Computed values

cubic O<sub>6</sub>Sc<sub>3</sub>V (#206) by HSE06 → computed band gap 3.17 eV
TiMoSi (Pnma) by r2SCAN → density 6.29 g/cm³, energy above competing phases -8 meV/atom, cohesive energy 5.65 eV/atom, states at Fermi level 0.46 per eV per atom
tetragonal GaNi<sub>3</sub>Pt<sub>4</sub> (#139) by r2SCAN → magnetic moment 0.42 μB per atom
Ba3OSe2 (C2/c) by r2SCAN+rVV10 → bulk modulus 38 GPa